DFT results

PBEsol predicts that a neutral Pb-on-Cr antisite defect (PbCr) in rhombohedral K₂PbCr₂O₈ in R-3m (supercell size: 26 atoms) has a net spin moment of the cell of 2 μB and a largest spin moment on one atom of 0.372 μB.
r²SCAN+rVV10 predicts that La-site Ca (CaLa) in La₃Fe₅O₁₂ garnet (site fraction 1/12) has a net spin moment of the cell of 99 μB and a largest spin moment on one atom of 4.117 μB.
r2SCAN predicts that Si-site Cu (CuSi) in thortveitite (Sc₂Si₂O₇) (25% Cu substitution) has a net spin moment of the cell of 3 μB and a largest spin moment on one atom of 1.101 μB.
PBEsol gives a neutral Cd-site vacancy (VCd) in a sheet of CdAt₂ (supercell size: 36 atoms) (remark: doubtful: the moment doesn't fit the electron count, so bands are partly filled on this k-mesh) a net spin moment of the cell of 1.006 μB and a largest spin moment on one atom of 0.078 μB.
r²SCAN+D4 predicts that neutral interstitial H (Hᵢ) in hexagonal Zn₃STe₂ in P6₃mc (supercell size: 36 atoms) has a net spin moment of the cell of 1 μB and a largest spin moment on one atom of 0.121 μB.
PBEsol+SOC predicts that Se-site Br (BrSe) in tetragonal Cs₂NbSeCl₅ in I4mm (site fraction 1/4) has a net spin moment of the cell of 0.999 μB, a largest spin moment on one atom of 0.663 μB and a largest orbital moment on one atom, in size of 0.447 μB.
PBEsol gives Y-site Zr (ZrY) in monoclinic YS₂ in C2/m (site fraction 1/8) (remark: doubtful: the moment doesn't fit the electron count, so bands are partly filled on this k-mesh) a net spin moment of the cell of 0.702 μB and a largest spin moment on one atom of 0.229 μB.
AM05 gives Cd-site In (InCd) in hexagonal BaCdOSe in P6₃mc (site fraction 1/8) (remark: doubtful: the moment doesn't fit the electron count, so bands are partly filled on this k-mesh) a net spin moment of the cell of 0.556 μB and a largest spin moment on one atom of 0.103 μB.
rVV10 predicts that Hf-site Y (YHf) in monoclinic HfS₃ in P2₁/m (site fraction 1/8) (remark: doubtful) has a net spin moment of the cell of 0.233 μB and a largest spin moment on one atom of 0.018 μB.
r2SCAN gives a neutral Sc vacancy (site 1 of 2) in Sc2CdSnO6 in R3 (40-atom cell) a net spin moment of the cell of 3 μB and a largest spin moment on one atom of 0.657 μB.
r2SCAN gives Bi-site Zr (ZrBi) in monoclinic CaBi₂O₄ in C2/m (site fraction 1/8) (remark: doubtful) a net spin moment of the cell of 0.333 μB and a largest spin moment on one atom of 0.024 μB.
r2SCAN gives Nb-site Cd (CdNb) in rhombohedral perovskite KNbO₃ (site fraction 1/7) a net spin moment of the cell of 3 μB and a largest spin moment on one atom of 0.462 μB.
LDA+U gives Ca-site Co (Co_Ca) in monoclinic CaV₂O₅ in P2₁/m (site fraction 1/4) a net spin moment of the cell of 3 μB and a largest spin moment on one atom of 2.627 μB.
PBEsol predicts that neutral interstitial N (Nᵢ) in tetragonal Fe₂GaSi in P4/mmm (supercell size: 32 atoms) (remark: doubtful) has a net spin moment of the cell of 0.000 μB.
r²SCAN+rVV10 gives Ni-site As (AsNi) in ilmenite-type NiTiO₃ (site fraction 1/8) (remark: not the ground state) a net spin moment of the cell of 13 μB and a largest spin moment on one atom of 1.625 μB.
PBEsol predicts that a neutral O self-interstitial (Oᵢ) in triclinic LiNiSO₄F in P-1 (supercell size: 32 atoms) has a net spin moment of the cell of 0.000 μB and a largest spin moment on one atom of 1.609 μB.
HSE06 predicts that Sb substituting for Te (site 5 of 6) in MgCd4ZnTe6 in P3m1 (16.7% Sb) (remark: doubtful: a missing or small moment may come from starting with too little spin, or none) has a net spin moment of the cell of 0.000 μB and a largest spin moment on one atom of 0.000 μB.
PBEsol predicts that a neutral Ba-site vacancy (VBa) (site 1 of 2) in tetragonal Ba₃CaSe₄ in P4/mmm (supercell size: 32 atoms) (remark: doubtful: the moment doesn't fit the electron count, so bands are partly filled on this k-mesh) has a net spin moment of the cell of 1.188 μB and a largest spin moment on one atom of 0.081 μB.
vdW-DF-cx predicts that Zn-site Cd (CdZn) in rhombohedral ZnMn₃O₇ in R-3 (site fraction 1/4) (remark: not the ground state) has a net spin moment of the cell of 36 μB and a largest spin moment on one atom of 2.705 μB.
HSE06 predicts that Hg-site Au (AuHg) (site 4 of 4) in monoclinic Hg₄Zn₂Se₃Te₃ in Pm (site fraction 1/8) (remark: doubtful) has a net spin moment of the cell of 0.000 μB and a largest spin moment on one atom of 0.000 μB.
r2SCAN predicts that Ba substituting for La in CsRbLa2O4 in P-6m2 (1 in 8) has a net spin moment of the cell of 1 μB and a largest spin moment on one atom of 0.159 μB.
mBEEF gives a neutral Sc-on-Cr antisite defect (ScCr) in rhombohedral ScCrS₃ in R-3 (supercell size: 30 atoms) a net spin moment of the cell of 15 μB and a largest spin moment on one atom of 3.033 μB.
PBEsol predicts that Ca substituting for Mg in Rb2MgMnF6 in P4/mmm (1 in 4) (remark: not the ground state) has a net spin moment of the cell of 20 μB and a largest spin moment on one atom of 4.308 μB.
LDA gives a neutral Mo-on-Hf antisite defect (MoHf) in tetragonal HfMoO₄ in I4₁/amd (supercell size: 24 atoms) a net spin moment of the cell of 10 μB and a largest spin moment on one atom of 1.711 μB.